r2SCAN predicts that Cu₄MgZr₃ in I4/mmm has a 4d-projected electron count per Zr site in the occupied bands of 3.4, a Zr 4d-band center vs. EF (occupied states) of -1.95 eV, a 3d-projected electron count per Cu site in the occupied bands of 9.7 and a Cu 3d-band center vs. EF (occupied states) of -3.30 eV. r2SCAN predicts that Rb2Ti(IO3)6 in R-3 has a 2p-projected electron count per O site in the occupied bands of 4.9 and a DOS-weighted average of E − E_VBM over occupied O 2p states of -2.26 eV. r2SCAN+rVV10 gives AuHgRbS₂ in P2/c a 4p-projected electron count per Rb site in the occupied bands of 6.0, a DOS-weighted average of E − E_VBM over occupied Rb 4p states of -11.02 eV, a 5d-projected electron count per Hg site in the occupied bands of 10, a DOS-weighted average of E − E_VBM over occupied Hg 5d states of -6.73 eV, a 5d-projected electron count per Au site in the occupied bands of 9.5 and a DOS-weighted average of E − E_VBM over occupied Au 5d states of -3.47 eV. r2SCAN predicts that C₂Hf₂Ti in Pmmn has a 5d-projected electron count per Hf site in the occupied bands of 2.9, a 3d-projected electron count per Ti site in the occupied bands of 2.7, a Ti 3d-band center vs. EF (occupied states) of -1.73 eV, a 2p-projected electron count per C site in the occupied bands of 3.4 and a C 2p-band center vs. EF (occupied states) of -3.39 eV.